Calculated properties

With r2SCAN+U+rVV10, we obtain for Cl6 Mn1 V1 (P1, triclinic) a magnetisation μ0M of 0.38 T.

With r2SCAN meta-GGA, we obtain for Ga1 Mg1 Pd2 (Cmcm, orthorhombic) a Vzz at the Mg nucleus of -0.21 ×10²¹ V/m², an asymmetry parameter of the electric field gradient at Mg of 1, a size of the Mg NMR quadrupolar coupling CQ of 1.03 MHz, a max. NQR freq. (Mg) of 0.273 MHz, a Vzz at the Pd nucleus of 1.20 ×10²¹ V/m² and an asymmetry parameter of the electric field gradient at Pd of 0.39.

Calculations on La1 Mo4 O14 Y3 (P-1, triclinic) with r2SCAN+U yield an enthalpy of formation of -2.95 eV per atom.

Calculations on B2 H8 K1 Tl1 (R-3m, rhombohedral) with r2SCAN meta-GGA yield an energy separation between the two highest valence bands of 0.95 eV.

Calculations on Ge1 Rh1 Zn2 (P63/mmc, hexagonal) with r2SCAN meta-GGA yield a ρλ along the worst axis of 67.6 ×10⁻¹⁶ Ω m².

With r2SCAN+U, we obtain for F11 Np1 Zr2 (Ibam, orthorhombic) an absolute difference between majority- and minority-spin VBM energies of 4.46 eV and a CBM offset between the two spin channels of 0.01 eV.

With r2SCAN + SOC, we obtain for Mg1 S8 V4 (F-43m, cubic) a spin magnetization of 0.29 T.

Calculations on Cu1 Fe2 Ga1 (I4/mmm, tetragonal) with r2SCAN meta-GGA yield a plasma frequency ωp of 6.18 eV, a root mean square (RMS) electron velocity on the Fermi surface of 7.15 ×10⁵ m/s, a ρ0λ product of 10.7 ×10⁻¹⁶ Ω m², a lowest plasma frequency ωp of 5.96 eV, a largest principal plasma frequency of 6.60 eV and a product of bulk resistivity and mean free path (ρ0λ) along the optimal axis of 10.7 ×10⁻¹⁶ Ω m².

Calculations on Cu2InF8 (C2/m) with r2SCAN meta-GGA yield a net spin moment of 0.00 μB per atom.

Calculations on potassium tetrafluorobromate(III) (I4/mcm, tetragonal) with r2SCAN meta-GGA yield a band gap pressure coefficient of -3.8 meV/GPa, a calculated volume deformation potential of the band gap aV of 0.09 eV, a calculated slope of the minimum direct gap vs. ln(V/V0) of -0.11 eV and a bulk modulus (K) of 24.4 GPa.

With r2SCAN meta-GGA, we obtain for Au1 In2 Pd8 (C2/m, monoclinic) a ρλ along the worst axis of 16.5 ×10⁻¹⁶ Ω m².

With r2SCAN meta-GGA, we obtain for alpha-Mn-type Ti5Re24 (remark: metallic, and in good metals electrons carry most of the heat) a K/μ of 3.32, a longitudinal speed of sound of 5.11 km/s, a shear-wave speed cs of 2.37 km/s, an average speed of sound of 2.67 km/s, a characteristic Debye temperature Θ of 321 K and a minimum phonon thermal conductivity of 0.89 W/m-K.

With r2SCAN+rVV10, we obtain for C20H22Br2I2N8O4S2 (P-1) a mean net atomic charge of C from Bader analysis of 0.28 e, a mean net atomic charge of H from Bader analysis of 0.26 e, a mean net atomic charge of O from Bader analysis of -1.39 e, a mean net atomic charge of N from Bader analysis of -1.34 e, a mean net atomic charge of S from Bader analysis of 3.20 e and a mean net atomic charge of I from Bader analysis of -0.08 e.

Calculations on CaPtCuGe2 (I-4m2) with r2SCAN meta-GGA yield a N(EF) of 0.42 per eV per atom.

With r2SCAN+rVV10, we obtain for Sb3 Y5 (P63/mcm, hexagonal) a plasma frequency ωp of 2.48 eV, a root mean square (RMS) electron velocity on the Fermi surface of 3.21 ×10⁵ m/s, a ρ0λ product of 28.8 ×10⁻¹⁶ Ω m², a lowest plasma frequency ωp of 2.05 eV, a largest principal plasma frequency of 3.16 eV and a product of bulk resistivity and mean free path (ρ0λ) along the optimal axis of 18.9 ×10⁻¹⁶ Ω m².

Calculations on Ca1 Pt1 Zn1 (P-62m, hexagonal) with r2SCAN meta-GGA yield a B0 of 84 GPa.

Calculations on Li3NbO4 (P2/c) with r2SCAN meta-GGA yield an electron effective mass of 2.00 m0.

Calculations on Zr2NiN (Cmcm) with r2SCAN meta-GGA yield a calculated energy gap of 0.00 eV.

With HSE06 hybrid DFT, we obtain for O15 P4 Si1 Y2 (P21212, orthorhombic) a calculated Eg (direct) of 7.72 eV and a calculated band gap including spin-orbit coupling of 7.56 eV.

Calculations on Ba1 H7 Ta1 (P21, monoclinic) with r2SCAN shifted to the HSE06 gap yield a refractive index at 589 nm in a direction 24° from the a axis of 2.18, an index of refraction at 589 nm for light polarized 46° from the c-axis of 2.33 and an index of refraction along b at a wavelength of 589 nm of 2.75.

With r2SCAN+U, we obtain for Na2 Nb1 O6 U1 (P4mm, tetragonal) an average volume per atom of 14.2 Å³/atom.

With r2SCAN+U, we obtain for Fe1 Ga1 Mg1 O4 (Imma, orthorhombic) an a-axis electron effective mass of 0.90 m0 and a conduction-band effective mass along b of 17 m0.

Calculations on orthorhombic perovskite praseodymium indate with r2SCAN meta-GGA yield an energy separation between the two highest valence bands of 0.00 eV.

With r2SCAN meta-GGA, we obtain for Ge1 K2 O4 Pb1 (Pmn21, orthorhombic) a DOS effective mass md* of the conduction band of 1.2 m0, an electron effective density of states (Nc) at 300 K of 3.3e+19 cm⁻³, a splitting between the lowest and second-lowest conduction bands of 0.00 eV, a hole effective mass mp* of 1.1 m0, a valence-band density-of-states effective mass of 5.1 m0 and an effective density of states in the valence band at 300 K of 2.9e+20 cm⁻³.